Computed values

Within one-shot HSE06 on r²SCAN+rVV10 orbitals and geometries, a freestanding (-101)-oriented monoclinic HfO2 (P21/c) thin film with a thickness of 8 cation layers (pristine surfaces, ε_biaxial = +3%) (remark: not checked against measurements; the k-mesh can miss a band edge) is found to have an electron affinity (from the bulk band edge, mean of both faces) of 1.49 eV. a freestanding (011)-oriented monoclinic ZrO2 (P21/c) thin film with a thickness of 8 cation layers (peroxide-type oxygen adsorption on both sides, 3 O per side per 38 Å² cell) was studied in one-shot HSE06 on r²SCAN+rVV10 orbitals and geometries (remark: not checked against measurements; the k-mesh can miss a band edge), where its electron affinity (from the bulk band edge, mean of both faces) equals 3.08 eV. Within r²SCAN+rVV10, a freestanding (011)-oriented monoclinic Hf0.5Zr0.5O2 (P21/c) thin film with a thickness of 8 cation layers (clean (1×2) slab, Hf planes alternating with Zr planes) (remark: not checked against measurements; the k-mesh can miss a band edge) is found to have an electron affinity (from the bulk band edge, mean of both faces) of 2.05 eV.